formula, case, theory, remark, mole fraction (at the temperature where the vapor pressure is 1 Torr)
gaseous InC7H17O2 in the saturated vapor over solid In2(mmp)2(Me)4, "molecular crystal, space group P21/c, 2 formula units per primitive cell", r²SCAN+rVV10//rev-vdW-DF2, the same calculation in rev-vdW-DF2 missed its lab check on differences between like compounds; melting and decomposition are ignored, 2.6e-05
gaseous PbC9H25NOSi2 in the saturated vapor over solid Pb2(hmds)2(OiPr)2, "molecular crystal, space group P-1, 1 formula unit per primitive cell", r²SCAN-D4//rev-vdW-DF2, "the same calculation in rev-vdW-DF2 missed its lab check on differences between like compounds; melting and decomposition are ignored; this method overstates metal-organics' vapor pressures, on average over tenfold", 0.0025
gaseous InC12H27O3 in the saturated vapor over solid In2(OtBu)6, "molecular crystal, space group P-1, 1 formula unit per primitive cell, an ordered model of a disordered crystal", r²SCAN-D4//rev-vdW-DF2, "the same calculation in rev-vdW-DF2 missed its lab check on differences between like compounds; melting and decomposition are ignored; this method overstates metal-organics' vapor pressures, on average over tenfold; a very soft mode may overstate the entropy and pressure", 3.2e-09
gaseous Cd2Br4 in the saturated vapor over solid CdBr2, "layered structure, space group R-3m, 1 formula unit per primitive cell", r²SCAN+rVV10//rev-vdW-DF2, "the same calculation in rev-vdW-DF2 missed its lab check on differences between like compounds; melting and decomposition are ignored; the volume may be wrong, to judge by measurements", 0.0065
gaseous In2(C4H7O3)2(Me)4 in the saturated vapor over solid In2(C4H7O3)2(Me)4 (C4H7O3 has SMILES COC(=O)C(C)[O-]), "molecular crystal, space group P1, 1 formula unit per primitive cell", PBE0-D4//rev-vdW-DF2, "the same calculation in rev-vdW-DF2 missed its lab check on differences between like compounds; melting and decomposition are ignored; this method overstates metal-organics' vapor pressures, on average over tenfold; a very soft mode may overstate the entropy and pressure", 1
gaseous TiC17H35NO5 in the saturated vapor over solid Ti2(C8H14NO2)2(OiPr)6 (C8H14NO2 has SMILES COCCN=C(C)C=C(C)[O-]), "molecular crystal, space group P-1, 1 formula unit per primitive cell, hypothetical packing copied from the Zr analogue", r²SCAN-D4//rev-vdW-DF2, "the same calculation in rev-vdW-DF2 missed its lab check on differences between like compounds; melting and decomposition are ignored; this method overstates metal-organics' vapor pressures, on average over tenfold; a very soft mode may overstate the entropy and pressure", 1
gaseous AgC5F6HN2 in the saturated vapor over solid Ag3(C5HF6N2)3 (C5HF6N2 has SMILES FC(F)(F)c1cc(C(F)(F)F)[n-]n1), "molecular crystal, space group P-1, 2 formula units per primitive cell, an ordered model of a disordered crystal", rev-vdW-DF2, "this method missed its lab check on differences between like compounds; melting and decomposition are ignored; this method overstates metal-organics' vapor pressures, on average over tenfold; a very soft mode may overstate the entropy and pressure; this functional's sublimation energies depend on the pseudopotentials", 6.7e-16